crystal; method; remark; E_seg relative to the same defect in bulk WSi2 (negative = bound) [eV]
diffusion of the pair of substitutional Cu and a vacancy on Si sites along the (211) twin boundary in C11b WSi2; r2SCAN; not checked against measurements; -1.46